compound & system & theory & remark & result \\
\hline
bare Ru(0001) & band of the symmetric Ru-C stretch of CH bonded to two C and Ru (one mode per cell) at the reacting site after the step RuCp2 → C10H9Ru* + H* (RuCp2 dissociates at a C-H bond of a ring), 1.0 nm² cell & rev-vdW-DF2 & not checked against measurements; the product may have lower forms & integrated IR absorption intensity per cell, polarised along the surface normal 2.2 km/mol \\
H-Ge(100) surface (2×1, 1 H on each dimer atom) & etch step (*Ge)GeI3 → *GeI + GeI2(g) (GeI2 leaving; once the site has reacted with 2 HI), 1.28 nm² cell & rev-vdW-DF2//r2SCAN+rVV10 & r2SCAN+rVV10 missed its lab check on desorption; may include the relief of strain in an etched pit & energy change on reaction to the separated products 0.86 eV; energy required to desorb the volatile reaction product 0.72 eV \\